Computed values

At the SevenNet-0 (machine-learned potential) level, the (110) tetragonal Mn$_2$NiAl$_3$ surface in P4/mmm (7.8 Å film) shows a surface energy of 1.58 J/m².
At the r²SCAN+rVV10 level, a Ni-for-Hf substitution in 1T-HfSe$_2$ in P-3m1 (1 in 18) shows a lattice constant a of 3.743 Å, a lattice constant c of 6.190 Å, a mean distance from the doped site to its 6 nearest neighbours of 2.474 Å and a change in volume per atom of -0.940 %.